Crystal	System	Functional	Remark	Binding energy to a neighbouring W vacancy (positive if they attract) [eV]	Activation energy of the vacancy hop relative to W's own (barrier difference less binding) [eV]
Y-for-W substitution in amorphous W<sub>36</sub>Si<sub>14</sub>N<sub>50</sub>	mean over sites	RPBE on r2SCAN geometries	not checked against measurements; a learned potential made the glass; only 1 site gave a value; sites were chosen for an easy hop of the host's atom	0.95	-0.65